{"compound": "GaCuPdIr", "space_group": "F-43m", "method": "rev-vdW-DF2", "ΔHf [eV per atom]": -0.3}